Calculations on trigonal Mg3SeTe2 (P-3m1) with r²SCAN yield a formation energy per atom of -1.11 eV per atom.